Calculated properties

At the rev-vdW-DF2 level, the reaction Al(CH3CH(CH2)CH3)2(acac)* → Al(CH3CH(CH2)CH3)2* + acac* on Al-terminated RuAl(100) (acac: acetylacetonate) (remark: this method missed its lab check; a lower path, on which other bonds change too, may exist; a much lower path may exist; no saddle, and the path may rise further) shows an activation energy along the proposed path, from the adsorbed reactant of 2.52 eV and an E_max of the proposed path vs. gas-phase reactant of -0.39 eV. According to a collision-limit estimate on r2SCAN-D4//PBE0-D3(BJ), the gas-phase reaction [In(vinyl)Cl2]2 → 2 In(vinyl)Cl2 (remark: not checked against measurements) has a log10 of the upper limit to the high-pressure-limit rate constant (s⁻¹) at 200 °C of 4.9, a log10 of the upper limit to the high-pressure-limit rate constant (s⁻¹) at 300 °C of 7.4 and a log10 of the upper limit to the high-pressure-limit rate constant (s⁻¹) at 400 °C of 9.1. According to r2SCAN, Mg on Si's site next to interstitial H in 4H-SiC [P63mc] (4H polytype, charge 0, C1 but nearly Cs symmetry, local vibrational mode: the highest of 3, mainly a stretch of C-H) has a fraction of the mode's kinetic energy localized on the defect's H atom of 0.94, a fractional contribution to the mode kinetic energy from a C neighbour 1.08 Å away from the H of the defect of 0.06 and an inclination to the c axis of the motion of the hydrogen atom in the defect of 18 deg. At the r2SCAN-D4//ωB97X-D3(BJ) level, gaseous HfBr2 (name: hafnium dibromide) (remark: not checked against measurements) shows an ionisation energy (vertical) of 8.03 eV, an adiabatic ionization potential of 7.24 eV, a vertical electron affinity (VEA) of 1.26 eV, an adiabatic electron affinity of 1.30 eV and an anion vertical electron detachment energy (VEDE) of 1.38 eV. According to PBE0-D3(BJ)/SMD//B3LYP-D4, the transformation of CH₃C(O)OOH plus GeH₂F(GeH₃) into CH₃COOH plus GeHF(OH)(GeH₃) under aqueous conditions (purely implicit solvation in pure water, undissociated molecules at 1 M) (remark: checked against only a few measurements) has a G(products) − G(reactants) at 25 °C of -372.1 kJ mol⁻¹. According to rev-vdW-DF2, SiH₄* + F* → SiH₃* + HF* on Si-terminated TaSi₂(10-12) (remark: this method missed its lab check; the surface itself rearranges; the barrier may be far too high, as the path may not begin at the reactant's lowest pose) has an E_act vs. separately adsorbed reactants of 1.59 eV. According to CCSD(T)//ωB97X-D3(BJ), electron-attachment-induced NCO loss from gas-phase Mg(NCO)₂ giving Mg(NCO)⁻ (remark: not checked against measurements) has a thermochemical threshold at 0 K of 3.13 eV. At the ωB97M-V//ωB97X-D3(BJ) level, the gas-phase dissociation Si(OMe)⁻ → Si⁻ + OCH3 (remark: not checked against measurements) shows a dissociation energy at 0 K of 3.62 eV. According to PBEsol, tetragonal (P42/nmc) ZrO2 with Si on 12.5% of the cation sites, with the dopants filling adjacent cation planes in turn, normal to the polar phase's a axis (stress-free, Zr28Si4O64 cell) (remark: the same calculation in r2SCAN+rVV10 missed its lab check; the tetragonal cell is distorted, and is tetragonal only on average) has an energy relative to the polar orthorhombic Pca2_1 phase of -39.3 meV per formula unit. At the ωB97M-V/SMD//B3LYP-D4 level, the aqueous cleavage of the Ti-N bond of Ti(NH2)3-NHTi(NH2)3 (a cluster model of a nitrogen-rich nitride of Ti) by HCl (reactants plus 3 explicit H2O, preformed etchant complex conc. 1 M, direct non-adduct route) (remark: this method missed its lab check; includes the metal's uptake of water; the metal may hold too few waters; forms with a further bridge, which can be much lower, were left out) shows a ΔG_RC relative to isolated reactants (T = 25 °C) of -294.9 kJ mol⁻¹, a Gibbs energy of activation Δ‡G at 25 °C referenced to the separated reactants (Ti–Cl bond making, Ti–N bond breaking) of -237.6 kJ mol⁻¹ and a G(product complex) − G(separated reactants) at 25 °C of -285.2 kJ mol⁻¹. According to r2SCAN+rVV10//rev-vdW-DF2, the reaction Si3H8* → SiH3SiH2SiH2* + H* on Si-terminated tetragonal MoSi2(112) (remark: not checked against measurements) has a surface reaction energy ΔE, each adsorbate in its own cell of -1.33 eV. At the HSE06 on r2SCAN geometries level, 3.0×10²¹ cm⁻³ N-doped SiC (polytype 4H, P63mc, Si-site dopant fraction 6.25%) (periodic neutral impurity centers of C_1h symmetry, pseudo-cubic site with a first shell of 4 C, pristine r2SCAN lattice vectors, non-SOC calculation) (remark: not checked against measurements; another form is close in energy, and other methods may prefer it; the valence band edge is ill-defined) shows a shift on doping of the fourth-lowest level into which the valence band edge splits (minority spin) of 1.741 eV and a spectral weight of the fourth-lowest level into which the valence band edge splits (minority spin) of 13 %. At the detailed balance with unit sticking on r2SCAN+rVV10//rev-vdW-DF2 level, SiH₃N(CH₃)₂ on MnP-type RhSi(011), Si-terminated, in the b < a < c axis setting (remark: the same calculation in rev-vdW-DF2 missed its lab check on binding energies; some starts fell apart, so it may be short-lived) shows a desorption rate constant at 200 °C, log10(k/s⁻¹) of -1.9, a desorption rate constant at 300 °C, log10(k/s⁻¹) of 1.6 and a desorption rate constant at 400 °C, log10(k/s⁻¹) of 4.1. At the r2SCAN+rVV10//rev-vdW-DF2 level, the reaction dmap* → CH3CHCH2N(CH3)CH3* + O* on Al-terminated θ-CuAl2(001) (dmap: 1-dimethylamino-2-propoxide) (remark: not checked against measurements) shows a surface reaction energy ΔE, each adsorbate in its own cell of -1.19 eV. According to LDA, polar Pca2₁ ZrO₂ with cation-site fractions of 6.25% In and 6.25% Ta (zero stress, single Zr₂₈In₂Ta₂O₆₄ SQS, homogeneous polarization switching via the tetragonal phase) (remark: not checked against measurements) has a transition-state energy for polarization switching, relative to the initial polar state of 40.0 meV per formula unit, a ΔE between final and initial polarization states, E_final − E_initial, with dopants kept on their original sites of -1.3 meV per formula unit and a ferroelectric polarization P_s along c, half of the total reversal 2P_s of 56.2 μC/cm2. At the HSE06 on r2SCAN+rVV10 geometries level, tetragonal P42/nmc Hf₀.₅Zr₀.₅O₂ with Lu and Ta substituting 3.12% and 3.12% of the cations, respectively (zero external stress, random alloy modelled by one Hf₁₅Zr₁₅LuTaO₆₄ SQS) (remark: not checked against measurements) shows a highest occupied level relative to that of the polar Pca2_1 phase, aligned at the anions of -0.15 eV and a conduction band edge relative to that of the polar Pca21 phase, with levels aligned at the anions of 0.08 eV. At the RPBE on r2SCAN+rVV10 geometries level, a short-circuited SrIrO₃/KNbO₃/SrIrO₃ (001) capacitor with a tetragonal P4mm film and SrO-terminated electrodes (17 cation planes with NbO₂ outermost, SrIrO₃ (Pm-3m perovskite) strained to the film's in-plane cell, sharp-interface monodomain model) (remark: the same calculation in r2SCAN+rVV10 missed its lab check; sensitive to the k-mesh; carriers spilled into the film in r2SCAN+rVV10, so barriers and fields reflect a pinned band edge, not the interface; includes any change in the interface's bonding) shows a switching-induced shift of the electron injection barrier (P away from minus toward the electrode) of 0.49 eV. At the scalar-relativistic ωB97M-V level, a pair of neutral Ge and Nb atoms in vacuum (head-on approach along the lowest potential curve found, at the stated c.m. energy) (remark: not checked against measurements) shows a classical turning point at 1 eV of 1.853 Å, a classical turning point at 3 eV of 1.763 Å, a classical turning point at 10 eV of 1.590 Å, a classical turning point at 30 eV of 1.366 Å, a classical turning point at 100 eV of 1.094 Å and a classical turning point at 300 eV of 0.844 Å. According to r2SCAN, an O atom (bonded to 2 In and 1 Zn; 4.00 Å from the defect) at interstitial H (charge -1; as a hydroxyl; nearest metals Zn at 2.5 Å, In at 2.7 Å, In at 2.7 Å, Ga at 2.9 Å and Ga at 3.6 Å) in low-density a-InGaZnO₄ (ρ = 4.75 g/cm³) (remark: such values missed their lab check; a learned potential made the glass; it may ionize in a larger cell; metals trap two of the electrons, and in HSE06 such forms are almost never as stable as charge +1) has a ¹⁷O quadrupole coupling constant (C_Q) of 4.19 MHz and an EFG asymmetry parameter η of 0.78. According to RPBE, a single calcium atom adsorbed on the Ca/Si-terminated (11-20) facet of R-3m-structured CaSi₂ (lowest-energy surface reconstruction found within the (1×1) cell) (remark: the same calculation in r2SCAN missed its lab check on pure metals' adatoms; its lowest form is Si vacancy plus Si adatom plus Ca adatom; a lower path may exist; may include the magnetism of the slab's underside; uses lower magnetic states in which it wasn't relaxed; this form of the face wouldn't be stable in equilibrium) has a diffusion barrier E_m along [1-10] of 0.91 eV, a diffusion activation energy parallel to [1-10], including the defect formation energy, for the stoichiometric crystal at 300 °C of 1.41 eV, an energy barrier for migration parallel to [1-10] from the lowest metastable minimum on the path of 0.77 eV, a transition-state energy relative to the unreconstructed defect for migration along [1-10] of 0.87 eV, a hopping barrier across [1-10] of 1.16 eV and a diffusion activation energy Q = E_f + E_m across [1-10], stoichiometric crystal at 300 °C of 1.66 eV. According to ωB97M-V//r2SCAN+rVV10, the reaction InCl3(CO)* + CO(g) → InCl3(CO)2* at a top In atom (originally bonded to 5 O) on bare bixbyite-type In₂O₃(111) (surface unit cell of 1.78 nm²) (remark: not checked against measurements; a state may be metastable) has a reaction energy of ligand uptake of -0.18 eV. According to PBE0-D3(BJ)//ωB97X-D3(BJ), dissociative electron capture by gaseous HfCl₄(CO) to give HfCl₃(CO)⁻ and atomic chlorine (remark: not checked against measurements) has a thermochemical threshold at 0 K of 2.23 eV. At the LAK on r2SCAN geometries level, an In atom (neighbours O at 2.11, 2.13, 2.15 and 2.21 Å; nearest metal Zn at 2.98 Å; 2.12 Å from the defect) at an O vacancy (charge +1; the missing O was bonded to 3 In; nearest metals In at 1.9 Å, In at 2.1 Å, In at 2.7 Å, Zn at 3.2 Å and In at 3.6 Å) in amorphous oxide with a metal composition of In:Ga:Zn = 3:1:1 (remark: a learned potential made the glass; this form is never the stable one in HSE06) shows a local s spin magnetization inside the PAW sphere of 0.055 electrons, a spin-up minus spin-down p occupancy of the atom's PAW sphere of 0.074 electrons and an on-site d spin population (PAW sphere) of 0.007 electrons. According to HSE06-D3//r2SCAN+rVV10, AlN(10-10) with one NH₂ on each top Al and one H on each top N, with adsorbed HfCl₄ (molecularly adsorbed at 1.08 per nm²) (remark: not checked against measurements) has an adsorbate binding energy E_b (more negative = stronger binding) of -2.46 eV. According to RPBE//rev-vdW-DF2, Ni(acac)2 adsorbed on Ni/Si-terminated NiSi(111) precovered with 1.3 acac per nm² (1.54 nm² cell, acac: acetylacetonate) (remark: the same calculation in rev-vdW-DF2 missed its lab check on clean surfaces; it binds differently on the clean surface) has a ΔΔE_ads vs. clean surface (positive = weaker binding) of 0.88 eV. According to ωB97M-V/SMD//B3LYP-D4, HF₂⁻-mediated Ti–O bond scission in the TiO₂ model cluster TiF₃-OTi(OH)₃ in water (with 3 extra explicit water molecules and 1 M etchant, route where the new group first attaches to the metal) (remark: this method missed its lab check; the metal has fewer neighbors than in many solids, so may react far more easily than its film; the metal may hold too few waters; ωB97M-V's barriers on metals are below measured ones; forms with a further bridge, which can be much lower, were left out) has a gas-phase electronic term ΔE‡_gas of the Gibbs energy of activation at 25 °C of -1.8 kJ mol⁻¹, an implicit-solvent correction to the activation free energy at 25 °C of 40.4 kJ mol⁻¹, a ΔZPE term of the free-energy barrier ΔG‡ at 25 °C of 1.0 kJ mol⁻¹, a thermal contribution to the activation enthalpy (excluding zero-point energy) at 25 °C of -3.3 kJ mol⁻¹ and an entropy term (-TΔS) of the free energy barrier at 25 °C of 8.1 kJ mol⁻¹. According to TASK, Sn on In's site with added H near the interface of amorphous Al2O3 on bixbyite In2O3(001) (0.9 Å into the bixbyite In2O3 from interface 1) (remark: one site in one model; one charge is only metastable; the passivant doesn't stay bonded at the defect; its depth differs with its charge; the same calculation in HSE06 missed its lab check) has a (+2/+1) charge-transition level measured from the valence-band top of bixbyite In₂O₃ of 4.75 eV. According to transition-state theory with Eckart tunneling on r2SCAN-D4//ωB97X-D3(BJ), the gas-phase reaction of AlH(CH₃)₂ with SiH₃N(CH₃)₂ to give AlH(N(CH₃)₂)(CH₃) and SiH₃CH₃ (remark: not checked against measurements; overstated, as the saddle lies below the reactants) has a log10 k at 100 °C (high-pressure limit, k in cm³ molecule⁻¹ s⁻¹) of -17.3, a log10 k at 200 °C (high-pressure limit, k in cm³ molecule⁻¹ s⁻¹) of -17.1, a log10 k at 300 °C (high-pressure limit, k in cm³ molecule⁻¹ s⁻¹) of -16.9 and a log10 k at 400 °C (high-pressure limit, k in cm³ molecule⁻¹ s⁻¹) of -16.8. According to HISS, a Ga vacancy defect (VGa) in β-Ga₂O₃ [C2/m] (Ga sublattice position coordinated by 4 O atoms, mean separation 1.84 Å, total spin magnetization 1 μB (charge state -2), 0 μB (charge state -3), metastable state of the -3 defect) (remark: one charge is never the lowest (negative U); an unsure charge correction) has an offset ΔQ of the potential energy curve minima for charge states -2 and -3 of 2.54 amu^½ Å and a maximum ionic displacement between the -2 and -3 charge states of 0.19 Å. At the transition-state theory on ωB97M-V//PBE0-D3(BJ) level, the gas-phase reaction Y(NiPr2)3 → YH(NiPr2)2 + iPrN=CMe2 (remark: not checked against measurements; the saddle lies below the separated products) shows a log10 k∞ (s⁻¹) at 200 °C of 1.8, a log10 k∞ (s⁻¹) at 300 °C of 4.4 and a log10 k∞ (s⁻¹) at 400 °C of 5.8. At the HSE06 level, a substitutional Ga impurity at the Hf site (GaHf) in monoclinic ZrHfO₄ [Pc] (net spin moment: 2 μB for charge +1, 1 μB for charge 0, metastable defect configuration for charge 0) (remark: the same atoms are lower as another defect; the host also self-traps holes; from an extrapolated curve; such barriers missed their lab check, and real ones can be far lower) shows a classical activation energy for hole capture at charge 0, from the CC diagram of 0.06 eV and a hole capture barrier from Marcus theory (initial charge state 0) of 0.06 eV. According to rev-vdW-DF2, F(ads) on Ti₅Si₃(0001), Si/Ti-terminated (remark: this method missed its lab check; the program warned about an electronic state) has an adsorption energy ΔE_ads (exothermic negative) of -6.50 eV and a ΔE_form (ref. HF(g) and H₂(g)) of -2.61 eV.